Compound & Case & Theory & Remark & Trap level E$_t$(+1/0) above E$_V$ of monoclinic HfO$_2$ [eV] & Trap level E$_t$(0/-1) above E$_V$ of monoclinic HfO$_2$ [eV] \\
\hline
interstitial hydrogen close to the interface of m-HfO$_2$(001) with amorphous SiO$_2$ & 0.5 Å into the amorphous SiO2 from interface 2, bonded to 1 O at charge +1, bonded to 2 Hf at charge -1 & HISS & one site in one model; a metastable level in HSE06; the H stays a proton, with its electrons on the stack's own atoms; the same calculation in HSE06 missed its lab check & 5.69 & 3.95 \\